First-principles data

K3P6N11 (space group P4132, no. 213) was studied in r²SCAN, where its mean Bader effective charge QB of K equals 0.87 e, its mean Bader effective charge QB of P equals 3.63 e and its mean Bader effective charge QB of N equals -2.22 e. ZrPd6Cu5 (space group Cmmm, no. 65) was studied in r²SCAN, where its mean Bader effective charge QB of Zr equals 1.80 e, its mean Bader effective charge QB of Pd equals -0.43 e and its mean Bader effective charge QB of Cu equals 0.16 e. TmHI2 (space group R3m, no. 160) was studied in r²SCAN+rVV10, where its mean Bader effective charge QB of Tm equals 1.87 e, its mean Bader effective charge QB of H equals -0.65 e and its mean Bader effective charge QB of I equals -0.61 e. Li4Fe3Cr3Nb2O16 (space group Cm, no. 8) was studied in r²SCAN+U, where its mean Bader effective charge QB of Li equals 0.90 e, its mean Bader effective charge QB of Fe equals 1.90 e, its mean Bader effective charge QB of Cr equals 1.86 e, its mean Bader effective charge QB of Nb equals 2.88 e and its mean Bader effective charge QB of O equals -1.29 e. yttrium iodide (space group R-3, no. 148) was studied in r²SCAN+rVV10, where its mean Bader effective charge QB of Y equals 1.97 e and its mean Bader effective charge QB of I equals -0.66 e. Within r²SCAN, SrHfSi2O7 (space group C2, no. 5) is found to have a mean Bader effective charge QB of Sr of 1.66 e, a mean Bader effective charge QB of Hf of 2.80 e, a mean Bader effective charge QB of Si of 3.32 e and a mean Bader effective charge QB of O of -1.59 e. ilmenite-type calcium stannate was studied in r²SCAN, where its mean Bader effective charge QB of Ca equals 1.60 e, its mean Bader effective charge QB of Sn equals 2.52 e and its mean Bader effective charge QB of O equals -1.37 e. Within r²SCAN, Sc4Ni3Pt (space group R-3m, no. 166) is found to have a mean Bader effective charge QB of Sc of 1.54 e, a mean Bader effective charge QB of Ni of -1.35 e and a mean Bader effective charge QB of Pt of -2.11 e. RbEuBi (space group P4/nmm) was studied in r²SCAN+rVV10, where its mean Bader effective charge QB of Rb equals 0.72 e, its mean Bader effective charge QB of Eu equals 1.17 e and its mean Bader effective charge QB of Bi equals -1.90 e. CsBaTaS4 (space group P21/m, no. 11) was studied in r²SCAN+rVV10, where its mean Bader effective charge QB of Cs equals 0.84 e, its mean Bader effective charge QB of Ba equals 1.51 e, its mean Bader effective charge QB of Ta equals 2.03 e and its mean Bader effective charge QB of S equals -1.09 e. Within r²SCAN, TiTaFeRu (space group F-43m, no. 216) is found to have a mean Bader effective charge QB of Ti of 1.40 e, a mean Bader effective charge QB of Ta of 0.93 e, a mean Bader effective charge QB of Fe of -0.67 e and a mean Bader effective charge QB of Ru of -1.66 e. K2PtI2Br4 (space group I4/mmm) was studied in r²SCAN+rVV10, where its mean Bader effective charge QB of K equals 0.87 e, its mean Bader effective charge QB of Pt equals 0.49 e, its mean Bader effective charge QB of I equals -0.28 e and its mean Bader effective charge QB of Br equals -0.42 e.